* MgHgZn2S4 (R3m), (0001) plane strained biaxially by +2.4%, remaining dimensions unchanged: LDA energy relative to the unstrained cell 11.58 meV/atom, mean in-plane stress, positive in tension 3.494 GPa
* Be2Hg2STe3 (Pmm2), (001) in-plane biaxial strain of -1%: r²SCAN energy relative to the unstrained cell 1.166 meV/atom, mean in-plane stress, positive in tension -0.721 GPa
* tungstenite (WS2) (P6_3/mmc), +2% strain applied along the [11-20] axis: optB88-vdW energy relative to the unstrained cell 4.808 meV/atom, uniaxial stress, positive in tension 4.079 GPa
* Cs2ZnF5 (P4/mmm), (001) in-plane biaxial strain of +2%: r2SCAN+SOC energy relative to the unstrained cell 1.620 meV/atom, mean in-plane stress, positive in tension 0.592 GPa
* Y4Se3SCl4 (Fmm2), +0.75% shear strain between [100] and [001]: r2SCAN+D3(BJ)-ATM energy relative to the unstrained cell 0.035 meV/atom, shear stress 0.052 GPa
* Ga3P2As (P3m1), (0001) plane strained biaxially by -2.25%, remaining dimensions unchanged: PET-OMAD-S (machine-learned potential) energy relative to the unstrained cell 12.84 meV/atom, mean in-plane stress, positive in tension -4.604 GPa
* L10 NiFe (P4/mmm), (110) in-plane biaxial strain of +1.5%: EAM (force field) energy relative to the unstrained cell 6.147 meV/atom, mean in-plane stress, positive in tension 5.686 GPa
* K2HfTeO6 (Fm-3m), -1.2% strain applied along the [001] axis: r²SCAN energy relative to the unstrained cell 2.204 meV/atom, uniaxial stress, positive in tension -4.674 GPa
* ZrSi2CGe2 (Imm2), +3% biaxial strain in the (100) plane: PET-OMat-S (machine-learned potential) energy relative to the unstrained cell 17.97 meV/atom, mean in-plane stress, positive in tension 4.917 GPa
* Ir2RhAl3 (Cmmm), (001) in-plane biaxial strain of -1%: GGA-PBEsol energy relative to the unstrained cell 2.957 meV/atom, mean in-plane stress, positive in tension -3.374 GPa
* Cd2ZnSeTe2 (I-4m2), sheared by +1.2% between the [001] and [100] axes: PET-OMat-S+D3(BJ) (machine-learned potential) energy relative to the unstrained cell 0.266 meV/atom, shear stress 0.247 GPa
* In2TeS (Pmn21), +2.4% uniaxial strain along [001]: GGA-PBEsol energy relative to the unstrained cell 3.741 meV/atom, uniaxial stress, positive in tension 1.808 GPa
* SbS (P-3m1), sheared by +0.75% between the [11-20] and [0001] axes: r2SCAN+D3(BJ) energy relative to the unstrained cell 0.048 meV/atom, shear stress 0.137 GPa
* Ba4Y3LuO10 (Cm), (010) plane strained biaxially by -3%, remaining dimensions unchanged: r²SCAN energy relative to the unstrained cell 23.98 meV/atom, mean in-plane stress, positive in tension -7.485 GPa
* AgCuHgGeSe4 (I-4), -0.5% biaxial strain in the (100) plane: N12 energy relative to the unstrained cell 0.254 meV/atom, mean in-plane stress, positive in tension -0.269 GPa
* ε-InSe (P-6m2), +1.5% strain applied along the [11-20] axis: rVV10 energy relative to the unstrained cell 1.025 meV/atom, uniaxial stress, positive in tension 0.691 GPa